With DFT (r2SCAN), we obtain for B at the bcc Mo Σ11 (332)[1-10] symmetric tilt boundary (one impurity atom per 0.93 nm²) (remark: not checked against measurements) a free-surface segregation energy of an interstitial solute in bulk molybdenum (Mo), solute at its post-cleavage position without relocation (negative if favourable) of -1.99 eV.